## tetragonal TiZrSi (P4/nmm), (100) surface plane, 7.5 Å slab
r2SCAN meta-GGA results
density of states within about 0.2 eV of the Fermi energy: 1.130 states/eV per atom

## orthorhombic SnInAu2 (Pmmn), (100) surface plane, 6.4 Å slab
r2SCAN+SOC results
remark: doubtful: it includes the strain energy of another functional's geometry
γ_surf: 0.8 J/m^2